Calculated properties

crystal, system, functional, remark, result
a-InGaZnO₄ cooled at a rate of 3 × 10¹² K/s, "O atom (bonded to 1 In and 2 Ga; 2.99 Å from the defect) at an O vacancy holding one H (charge -1; as H on metal; the missing O was bonded to 2 Ga and 2 Zn; nearest metals Ga at 1.6 Å, Zn at 1.7 Å, Zn at 2.0 Å, Ga at 2.5 Å and Zn at 3.4 Å)", r²SCAN, "not checked against measurements; a learned potential made the glass; it may ionize in a larger cell; metals trap two of the electrons, and in HSE06 such forms are almost never as stable as charge +1; without the cell's charged background, about 0.2 eV higher per unit of positive charge; with the core hole its sign may differ", initial-state contribution to the O 1s binding energy shift from the average over O atoms in the defect-free film -0.01 eV; initial-state O 1s core-level binding energy shift relative to the same atom in the defect-free structure 0.24 eV
"AlN with dual cation substitution by Sr (8.33%) and Ge (8.33%) in the layered-hexagonal (h-BN-type) phase, layers held planar", "unstressed, disorder represented by a single Al₄₀Sr₄Ge₄N₄₈ quasirandom cell", r²SCAN+rVV10, -, average volume per cation 21.14 Å^3; c/a 1.271